Within PBEsol, RuNi7Si4 (space group C2/m) is found to have an energy of formation of -0.6 eV/atom.
Within MACE-MPA-0 (machine-learned potential), the (0 0 1) CrB-type niobium monoboride surface (9.5 Å thin film) is found to have a surface energy of 2.9 J/m2.